Computed values

transition-state theory on r2SCAN+rVV10 predicts that (cyclopentadienyl)tris(dimethylamido)hafnium adsorbed on a-SiO₂ with 4.1 F/nm² (at a gas pressure of 10 Pa, in a 1.45 nm² simulation cell) (remark: not checked against measurements; one patch of a glass that a learned potential made; the slab has a lower form) has a log10 of the equilibrium fractional coverage by the intact molecule, ignoring reactions (250 °C) of -11.1.